{"formula": "Hf2ZrTiSe8", "sg": "C2/m", "xc": "rev-vdW-DF2", "density of electronic states g(E) within roughly 0.4 eV on either side of the Fermi level [states/eV per atom]": 0.197, "E_mix (ref. Hf3TiSe8 and Zr3TiSe8, both R-3m) [meV atom⁻¹]": 0.311}